Computed values

Fe$_{2}$TaSn (Fm-3m, cubic)
functional: r2SCAN
per-atom electron population of the occupied Sn(5p) states: 3.1
DOS-weighted average of E − E$_{F}$ over occupied Sn 5p states: -4.47 eV

Hg$_{3}$HfO$_{2}$F$_{6}$ (R-3m, rhombohedral)
functional: r2SCAN+rVV10
absolute value of eQV_zz/h at the oxygen nucleus: 10.6 MHz
highest pure quadrupole resonance frequency of oxygen: 3.19 MHz
EFG V$_{zz}$ (F): 1.91 ×10²¹ V/m²
F-site field-gradient asymmetry parameter: 0.14